Computed values

Q: What does r²SCAN give for Ag2 Ba2 F2 S1 Se1 (No. 99) (remark: signs depend on the cell's orientation)?
A: The ionic Pockels tensor component r$_{13}$^ion is -0.34 pm/V, the ionic Pockels tensor component r$_{33}$^ion is 0.40 pm/V and the ionic Pockels tensor component r$_{51}$^ion is 0.13 pm/V.

Q: What does r²SCAN give for Al2 Mg1 N4 Si1 (No. 121)?
A: The electronic dielectric constant is 4.22, the phonon contribution to the static permittivity is 3.86, the refractive index n is 2.05, the birefringence is 0.036, the reflectance in the transparent region below the gap is 0.119 and the optical polarizability is 10.4 Å³ per formula unit.